Calculated properties

Compound  System  Method  Remark  Closest-contact distance between adsorbate O and surface O atoms not bonded to each other [angstrom]  Largest-magnitude change in O-O bond length on adsorption (signed) [angstrom]
O2 adsorbed on the amorphous SiO2 surface carrying 4.1 OH per square nanometre  0.69 intact molecules per nm²  r2SCAN+rVV10  one small patch, and a learned potential made the glass; the surface is metastable, as it has a lower form  2.95  0.001